Compound; Space group; Theory; Remark; E_mix (ref. Pb2SnSe2Te and Cd2SnSe2Te, both Immm) [meV per atom]
Cd3PbSn2Se4Te2; C2; DFT-LDA; doubtful: it includes the strain energy of another functional's geometry; 11.01
CdPbSnSe2Te; Imm2; r2SCAN+SOC; doubtful: it includes the strain energy of another functional's geometry; 8.478